Simulation summary

formula; symmetry; case; theory; conduction band minimum below the vacuum level [eV]
ordered In₀.₇₅Ga₀.₂₅P(1 0 0) slab; I-42m; d_slab = 5.8 Å; MS-PBEl; 4.00
ordered Mg₀.₂₅Cd₀.₇₅S₀.₅Se₀.₅(11-20) slab; R3m; d_slab = 10.5 Å; r²SCAN+D3(BJ)-ATM; 4.01